- orthorhombic Zn$_5$Mg$_7$La in Imm2: r2SCAN energy width ΔE of the hyperbolic window 0.00 eV, mean imaginary part of the interband dielectric function from 800 to 2500 nm 61
- tetragonal Cd$_3$Ca$_5$ in P4/mmm: r2SCAN energy width ΔE of the hyperbolic window 0.00 eV, mean imaginary part of the interband dielectric function from 800 to 2500 nm 22
- Fe2MnAl in Immm: r2SCAN energy width ΔE of the hyperbolic window 0.00 eV, mean imaginary part of the interband dielectric function from 800 to 2500 nm 45
- tetragonal Ga$_4$YLa$_3$ in P4/mmm: r2SCAN energy width ΔE of the hyperbolic window 0.00 eV, mean imaginary part of the interband dielectric function from 800 to 2500 nm 38
- tetragonal CuMgCa$_5$ in P4/mmm: r2SCAN energy width ΔE of the hyperbolic window 0.00 eV, mean imaginary part of the interband dielectric function from 800 to 2500 nm 31
- tetragonal Al$_3$Pd$_2$Nb in P4/mmm: r2SCAN energy width ΔE of the hyperbolic window 0.00 eV, mean imaginary part of the interband dielectric function from 800 to 2500 nm 33
- orthorhombic Bi$_3$Ir$_2$Mg$_8$ in Cmmm: r2SCAN energy width ΔE of the hyperbolic window 0.00 eV, mean imaginary part of the interband dielectric function from 800 to 2500 nm 36
- hexagonal Pd$_3$Zr$_7$ in P6$_3$mc: r2SCAN energy width ΔE of the hyperbolic window 0.00 eV, mean imaginary part of the interband dielectric function from 800 to 2500 nm 54
- hexagonal In$_3$Cu$_2$La$_3$ in P$\bar{6}$2m: r2SCAN energy width ΔE of the hyperbolic window 0.00 eV, mean imaginary part of the interband dielectric function from 800 to 2500 nm 43
- tetragonal Ga$_3$In$_4$PdBa$_2$ in P$\bar{4}$m2: r2SCAN energy width ΔE of the hyperbolic window 0.00 eV, mean imaginary part of the interband dielectric function from 800 to 2500 nm 34
- tetragonal In$_6$PdSr in P4/mmm: r2SCAN energy width ΔE of the hyperbolic window 0.00 eV, mean imaginary part of the interband dielectric function from 800 to 2500 nm 30
- tetragonal Pt$_4$Ca$_2$Ge$_3$Si in P$\bar{4}$m2: r2SCAN energy width ΔE of the hyperbolic window 0.00 eV, mean imaginary part of the interband dielectric function from 800 to 2500 nm 40
- tetragonal InAu$_2$Te in P4/mmm: r2SCAN energy width ΔE of the hyperbolic window 0.00 eV, mean imaginary part of the interband dielectric function from 800 to 2500 nm 28
- orthorhombic In$_7$Ni$_2$Ca$_3$ in Cmmm: r2SCAN energy width ΔE of the hyperbolic window 0.00 eV, mean imaginary part of the interband dielectric function from 800 to 2500 nm 47
- orthorhombic Sn$_2$Au in Pbca: r2SCAN energy width ΔE of the hyperbolic window 0.00 eV, mean imaginary part of the interband dielectric function from 800 to 2500 nm 67
- monoclinic Pd$_3$RhSb$_2$ in C2/m: r2SCAN energy width ΔE of the hyperbolic window 0.00 eV, mean imaginary part of the interband dielectric function from 800 to 2500 nm 36
- rhombohedral AlZn$_2$Au$_4$Mg in R$\bar{3}$m: r2SCAN energy width ΔE of the hyperbolic window 0.00 eV, mean imaginary part of the interband dielectric function from 800 to 2500 nm 24
- BaPt2CuZn4 in R-3m: r2SCAN energy width ΔE of the hyperbolic window 0.00 eV, mean imaginary part of the interband dielectric function from 800 to 2500 nm 49
- hexagonal InNiTh in P$\bar{6}$2m: r2SCAN energy width ΔE of the hyperbolic window 0.00 eV, mean imaginary part of the interband dielectric function from 800 to 2500 nm 38
- orthorhombic Cu$_6$Mg$_5$Sc in Cmmm: r2SCAN energy width ΔE of the hyperbolic window 0.00 eV, mean imaginary part of the interband dielectric function from 800 to 2500 nm 52
- hexagonal Sn (elemental tin) in P6$_3$/mmc: r2SCAN energy width ΔE of the hyperbolic window 0.00 eV, mean imaginary part of the interband dielectric function from 800 to 2500 nm 75
- Ca3PtGa3Sn2 in P-62m: r2SCAN energy width ΔE of the hyperbolic window 0.00 eV, mean imaginary part of the interband dielectric function from 800 to 2500 nm 26
- AgSn2Bi in P4/mmm: r2SCAN+rVV10 energy width ΔE of the hyperbolic window 0.00 eV, mean imaginary part of the interband dielectric function from 800 to 2500 nm 57
- Nb2WSeS5 in Cm: r2SCAN+rVV10 energy width ΔE of the hyperbolic window 0.26 eV, mean imaginary part of the interband dielectric function from 800 to 2500 nm 3.9